Simulation summary

ZnGa₆SiN₈ [Pm, monoclinic], at 9 GPa by PBEsol → volume 10.6 Å³ per atom
SnPbSSe [Pm, monoclinic], -1.5% uniaxial strain along [010] by LDA → volume 25.1 Å³ per atom
ordered In₀.₁₂₅Ga₀.₆₂₅Al₀.₂₅N [I-4m2, tetragonal] by GFN1-xTB (tight binding) → volume 13.2 Å³ per atom
InAgO [Cmme, orthorhombic] by PBEsol → volume 17.8 Å³ per atom